Ga2NAs [Pmc21]
functional: GAM
density of states within about 0.4 eV of the Fermi energy: 0.058 states/eV per atom

CdRh2Pt [Cmmm]
functional: PET-MAD-S 1.6 (machine-learned potential)
formation enthalpy: -0.10 eV per atom